{"compound": "Cd2TeSe", "space_group": "P-4m2", "method": "r2SCAN + SOC", "remark": "The undoped crystal's own electrons and holes change the coefficient by 10 μV/K or more up to 10¹⁸ per cm³ at 900 K, and the second set's often at heavier doping and lower temperature too. Those values hang on the gap, and on giving electrons and holes the same relaxation time. r2SCAN usually makes a gap too narrow. HSE06 gives these bands a gap of 1.11 eV", "intrinsic electrical conductivity in the a direction divided by the relaxation time at 600 K [×10¹⁸ per Ω m s]": 0.0019, "intrinsic electrical conductivity in the a direction divided by the relaxation time at 900 K [×10¹⁸ per Ω m s]": 0.042, "intrinsic c-axis conductivity normalised by the relaxation time τ at 600 K [×10¹⁸ per Ω m s]": 0.0019, "intrinsic c-axis conductivity normalised by the relaxation time τ at 900 K [×10¹⁸ per Ω m s]": 0.042}
{"compound": "ZnGeAsP", "space_group": "Cc", "method": "r2SCAN + SOC", "σ/τ (undoped, 600 K) [×10¹⁸ per Ω m s]": 0.00010, "σ/τ (undoped, 900 K) [×10¹⁸ per Ω m s]": 0.0092}
{"compound": "cadmium diphosphide", "space_group": "I4122", "method": "r2SCAN + SOC", "remark": "The undoped crystal's own electrons and holes change the coefficient by 10 μV/K or more up to 10¹⁸ per cm³ at 900 K, and the second set's often at heavier doping and lower temperature too. Those values hang on the gap, and on giving electrons and holes the same relaxation time. r2SCAN usually makes a gap too narrow. HSE06 gives these bands a gap of 1.36 eV", "σ/τ (undoped, 600 K) [×10¹⁸ per Ω m s]": 0.00041, "σ/τ (undoped, 900 K) [×10¹⁸ per Ω m s]": 0.018}
{"compound": "K2PdCl4", "space_group": "P4/mmm", "method": "r2SCAN + SOC", "intrinsic electrical conductivity in the a direction divided by the relaxation time at 900 K [×10¹⁸ per Ω m s]": 0.00078, "intrinsic c-axis conductivity normalised by the relaxation time τ at 900 K [×10¹⁸ per Ω m s]": 0.00036}